Calculated properties

Crystal & Case & Functional & Remark & Fermi-contact hyperfine coupling a for silicon-29 [MHz] & Axial component b of the ²⁹Si hyperfine tensor (A∥ = a + 2b) [MHz] \\
\hline
Si & Pt in an interstitial position, charge +1, spin 1/2, about C2h symmetry, nucleus: Si with 4 Si at 2.32 to 2.37 Å, 3.91 Å from the atom with the most spin, mean of 4 alike & DD-PBE0 on HSE06 geometries & probably depends on the cell's size; the isotropic part lacks core polarization & -0.74 & -2.32 \\